Simulation summary

Within DFT (PBEsol), Se1 Ti2 in P63/mmc is found to have a density of states within about 0.2 eV of the Fermi level of 0.601 states/eV per atom, a shear modulus (Hill average) of 71.84 GPa, a Young's modulus (Hill average) of 180.2 GPa, an elastic constant C11 of 182.5 GPa, an elastic constant C12 of 72.00 GPa and an elastic constant C13 of 87.26 GPa. Mo3CrN4 in R-3m was studied in DFT-LDA (remark: doubtful), where its density of states within about 0.2 eV of the Fermi level equals 0.766 states/eV per atom and its largest spin moment on one atom equals 2.081 μB. Within DFT-LDA, Ge1 Si1 Ti2 in Pmmm (+1.5% shear strain between [001] and [100]) is found to have a density of states within about 0.2 eV of the Fermi level of 0.575 states/eV per atom, a mean Fermi velocity of 3.812 10⁵ m/s, an energy relative to the unstrained cell of 0.608 meV/atom and a shear stress of 0.914 GPa. Sb3 Te4 in R-3m (at 3 GPa) was studied in DFT-LDA, where its density of states within about 0.2 eV of the Fermi level equals 0.477 states/eV per atom. Co2 Rh1 Ta1 in P4/mmm was studied in DFT (PBEsol), where its density of states within about 0.2 eV of the Fermi level equals 0.847 states/eV per atom, its mean Fermi velocity equals 3.113 10⁵ m/s, its shear modulus (Hill average) equals 152.6 GPa, its Young's modulus (Hill average) equals 387.2 GPa, its elastic constant C11 equals 428.3 GPa and its elastic constant C12 equals 222.9 GPa. C15 TiCr2 (at 16 GPa) was studied in r2SCAN meta-GGA, where its density of states within about 0.2 eV of the Fermi level equals 0.479 states/eV per atom. Within DFT (PBEsol), Ag1 Pt6 Zr1 in P4/mmm (+1.2% biaxial strain in the (001) plane) is found to have a density of states within about 0.2 eV of the Fermi level of 0.878 states/eV per atom, an energy relative to the unstrained cell of 3.692 meV/atom and a mean in-plane stress, positive in tension of 3.095 GPa. Fe5CoPd4 in Cmmm was studied in DFT-LDA, where its density of states within about 0.2 eV of the Fermi level equals 0.796 states/eV per atom, its spin polarisation near the Fermi level equals -60.72 % and its largest spin moment on one atom equals 2.908 μB. La1 Pt1 in P63/mmc was studied in r2SCAN meta-GGA, where its density of states within about 0.2 eV of the Fermi level equals 0.551 states/eV per atom, its mean Fermi velocity equals 6.009 10⁵ m/s, its shear modulus (Hill average) equals 23.01 GPa, its Young's modulus (Hill average) equals 63.43 GPa, its elastic constant C11 equals 119.8 GPa and its elastic constant C12 equals 84.07 GPa. BaEu4Y4 in I4/mmm was studied in HSE06 hybrid DFT, where its density of states within about 0.2 eV of the Fermi level equals 0.973 states/eV per atom, its spin polarisation near the Fermi level equals 30.94 % and its largest spin moment on one atom equals 7.164 μB. Within r²SCAN+rVV10, Mo1 S2 Se2 V1 in C2/m is found to have a density of states within about 0.2 eV of the Fermi level of 0.490 states/eV per atom. Cr3 Ge2 V3 in Pmm2 was studied in LAK, where its density of states within about 0.2 eV of the Fermi level equals 0.449 states/eV per atom. Within HSE06 hybrid DFT, B1 Sb1 Se1 in R-3m (+3% biaxial strain in the (0001) plane) is found to have a density of states within about 0.2 eV of the Fermi level of 0.110 states/eV per atom. Within r2SCAN meta-GGA, Ca1 Co1 Ga2 Ni1 in P42/mmc is found to have a density of states within about 0.2 eV of the Fermi level of 0.506 states/eV per atom. bcc Nb (-1% uniaxial strain along [001]) was studied in r2SCAN meta-GGA, where its density of states within about 0.2 eV of the Fermi level equals 1.475 states/eV per atom, its mean Fermi velocity equals 5.755 10⁵ m/s, its energy relative to the unstrained cell equals 0.568 meV/atom and its uniaxial stress, positive in tension equals -1.418 GPa. La2MnAlO6 in P4/mmm was studied in WC, where its density of states within about 0.2 eV of the Fermi level equals 0.182 states/eV per atom, its spin polarisation near the Fermi level equals 81.99 % and its largest spin moment on one atom equals 3.127 μB.